Computed values

crystal; space group; case; functional; result; measured
Al₂InP₃; Cc, No. 9; -; r2SCAN+rVV10; "density 3.30 g/cm³; energy above competing phases 3 meV/atom; cohesive energy 4.06 eV/atom"; -
MgMoO4; P-1; -; r2SCAN; "density 4.68 g/cm³; cohesive energy 5.60 eV/atom"; -
Ta₂LaN₄; Cmcm, No. 63; -; r2SCAN; "density 10.63 g/cm³; energy above competing phases 2 meV/atom; cohesive energy 7.02 eV/atom; states at Fermi level 0.18 per eV per atom"; -
Ta₂Hf₂C₃; C2/m, No. 12; -; r2SCAN; "density 13.48 g/cm³; cohesive energy 8.24 eV/atom; states at Fermi level 0.284 per eV per atom"; -
PdMgSr; Pnma, No. 62; -; r2SCAN; "density 4.84 g/cm³; energy above competing phases -23 meV/atom; cohesive energy 3.07 eV/atom; states at Fermi level 0.40 per eV per atom"; -
La4Ag3Ga; Amm2; -; r2SCAN; "density 6.92 g/cm³; energy above competing phases 29 meV/atom; cohesive energy 3.74 eV/atom; states at Fermi level 0.71 per eV per atom"; -
PtTe₅; P2/m, No. 10; -; r2SCAN+rVV10; "density 7.91 g/cm³; energy above competing phases 39 meV/atom; cohesive energy 3.28 eV/atom; states at Fermi level 0.27 per eV per atom"; -
Ga₂InHf₂; P4/mbm, No. 127; -; r2SCAN; "density 10.80 g/cm³; cohesive energy 4.57 eV/atom; states at Fermi level 0.309 per eV per atom"; -
In₄Sb₂O₉; Pbam, No. 55; -; r2SCAN; "density 6.12 g/cm³; energy above competing phases 69 meV/atom; cohesive energy 4.32 eV/atom"; -
IrSb2; P21/c; -; r2SCAN; "density 10.78 g/cm³; energy above competing phases -76 meV/atom; cohesive energy 4.51 eV/atom"; density 11.17 g/cm³ (arsenopyrite, 298 K)
HfBaF₆; Cmme, No. 67; -; r2SCAN; "density 6.01 g/cm³; energy above competing phases 9 meV/atom; cohesive energy 5.89 eV/atom"; -
K₂HoMoO₈P; Ibca, No. 73; -; r2SCAN; "density 4.06 g/cm³; energy above competing phases -15 meV/atom"; -
Co₂CrTi₃; Cmmm, No. 65; nonmagnetic calculation; r2SCAN+rVV10; "density 6.70 g/cm³; cohesive energy 4.93 eV/atom; states at Fermi level 0.604 per eV per atom"; -
InSc₂Se₄; Cmcm, No. 63; -; r2SCAN; "density 5.19 g/cm³; energy above competing phases 111 meV/atom; cohesive energy 4.43 eV/atom; states at Fermi level 0.29 per eV per atom"; -
ScW7S16; P-6m2; -; HSE06+D3; "density 7.42 g/cm³; energy above competing phases 141 meV/atom"; -
Sn₂Cd₂Sb₃P; C2, No. 5; -; r2SCAN+rVV10; "density 5.60 g/cm³; energy above competing phases 17 meV/atom; cohesive energy 2.75 eV/atom"; -
AlInSrTe₄; I222, No. 23; -; r2SCAN; "density 5.00 g/cm³; energy above competing phases 27 meV/atom; cohesive energy 3.36 eV/atom"; -
Zr₃LiTe₆; P3̄m1, No. 164; -; r2SCAN+D4; "density 6.03 g/cm³; energy above competing phases 13 meV/atom; states at Fermi level 0.34 per eV per atom"; -
In₄PdLa; Cmcm, No. 63; -; r2SCAN+rVV10; "density 8.22 g/cm³; energy above competing phases -12 meV/atom; cohesive energy 3.85 eV/atom; states at Fermi level 0.31 per eV per atom"; -
AlCdMg₁₄; P6̄m2, No. 187; -; r2SCAN; "density 2.28 g/cm³; energy above competing phases 14 meV/atom; cohesive energy 1.80 eV/atom; states at Fermi level 0.36 per eV per atom"; -
AgPd₅Si; P4/mmm, No. 123; -; r2SCAN+rVV10; "density 10.43 g/cm³; energy above competing phases 28 meV/atom; cohesive energy 4.66 eV/atom; states at Fermi level 0.35 per eV per atom"; -
YRb₅O₄; Pbca, No. 61; -; r2SCAN; "density 3.88 g/cm³; energy above competing phases 12 meV/atom; cohesive energy 3.73 eV/atom"; -
SmTlS₂; R3̄m, No. 166; -; r2SCAN+rVV10; "density 6.48 g/cm³; energy above competing phases -17 meV/atom"; -
Nb2W; Fmmm; no spin; r2SCAN; "density 11.91 g/cm³; cohesive energy 6.96 eV/atom; states at Fermi level 0.951 per eV per atom"; -